First-principles data

CoMnF4 [I41md] by r2SCAN+U → theoretical direct band gap 3.41 eV
Cs2KSrF6 [Fm-3m] by r²SCAN → maximum atomic magnetic moment μ<sub>max</sub> 0.16 μ_B, volume magnetization μ<sub>0M</sub> 0.05 T, abs(P(E<sub>F</sub>)) 100 %, energy change from FM to the most stable non-FM ordering 0.0 meV per magnetic atom
BaAu2SnSe4 [I222] by r2SCAN+rVV10 → V/N 29 Å³/atom
Fe<sub>3</sub>NNa<sub>2</sub>O<sub>4</sub> [P2<sub>1</sub>] by r²SCAN → crystal density 3.71 g/cm3, cohesive energy E<sub>c</sub> 4.61 eV/atom
Li<sub>3</sub>O<sub>3</sub>Sc [P-31m] by r²SCAN → crystal density 2.84 g/cm3, cohesive energy E<sub>c</sub> 5.07 eV/atom
Th3CoNi2In3 [P-62m], no spin by r²SCAN → B<sub>0</sub> 104 GPa
Cs<sub>2</sub>Hg<sub>3</sub>Te<sub>4</sub> [Pnma] by HSE → theoretical direct band gap 1.43 eV
O<sub>6</sub>Pb<sub>2</sub>ReTi [C2/m] by r2SCAN+U → E<sub>f</sub> -2.0 eV/atom
CoFe<sub>2</sub>O<sub>6</sub>Tc [Pna2<sub>1</sub>] by r2SCAN+U → total magnetic moment per atom 0.4 μB per atom
MoSi<sub>6</sub>Ti<sub>2</sub> [Fddd] by r²SCAN → total magnetic moment per atom 0.0 μB per atom
1T-MnO<sub>2</sub>, transition: Curie by r2SCAN+U fit to orders, mean field → Curie temperature T<sub>C</sub> in the mean-field approximation (energy-mapping method) 150 K
Fe<sub>2</sub>Ir<sub>4</sub>PtZr [I4/mmm] by r²SCAN → maximum atomic magnetic moment μ<sub>max</sub> 3.14 μ_B, volume magnetization μ<sub>0M</sub> 0.00 T, abs(P(E<sub>F</sub>)) 0.0 %, energy change from FM to the most stable non-FM ordering -136 meV per magnetic atom
LaPtAsO6 [P312] by r²SCAN → B<sub>0</sub> 164 GPa
BaCu<sub>2</sub>O<sub>2</sub> [I4<sub>1</sub>/amd] by r²SCAN → crystal density 5.98 g/cm3, decomposition energy (negative if stable) -4 meV per atom, cohesive energy E<sub>c</sub> 4.60 eV/atom
CaF<sub>6</sub>Ti [Fm-3m] by r²SCAN → electronic contribution to the dielectric constant from r2SCAN 2.05
Li<sub>3</sub>Lu<sub>3</sub>O<sub>12</sub>W<sub>2</sub> [Ia-3d] by HSE → theoretical direct band gap 4.83 eV, crystal density 8.34 g/cm3, decomposition energy (negative if stable) 42 meV per atom
BHO<sub>2</sub> [P2<sub>1</sub>2<sub>1</sub>2<sub>1</sub>] by r²SCAN → total magnetic moment per atom 0.0 μB per atom
Ge<sub>2</sub>Ir<sub>2</sub>Np [C2/m] by r²SCAN → crystal density 13.14 g/cm3, decomposition energy (negative if stable) 190 meV per atom, cohesive energy E<sub>c</sub> 5.82 eV/atom, Fermi-level density of states 0.67 per eV per atom
Er<sub>2</sub>Rh<sub>3</sub>Si [R-3m], without spin polarization by GGA-PBE → E<sub>f</sub> -1.0 eV/atom
LuMg<sub>3</sub>RbSe<sub>5</sub> [P6<sub>3</sub>mc] by r2SCAN+rVV10 → V/N 27 Å³/atom
W4CoNiB4 [Pmmm] by r²SCAN → crystal density 14.59 g/cm3, decomposition energy (negative if stable) 1 meV per atom, cohesive energy E<sub>c</sub> 7.04 eV/atom, Fermi-level density of states 0.39 per eV per atom
AuTe2Cl [Cmcm] by r2SCAN+rVV10 → theoretical band-gap energy 0.1 eV
CoFeO<sub>4</sub>Rb<sub>2</sub> [Pc] by r2SCAN+U → maximum atomic magnetic moment μ<sub>max</sub> 3.64 μ_B, volume magnetization μ<sub>0M</sub> 0.09 T, energy change from FM to the most stable non-FM ordering -333 meV per magnetic atom
Au<sub>4</sub>MgPt [Amm2] by r²SCAN → B<sub>0</sub> 154 GPa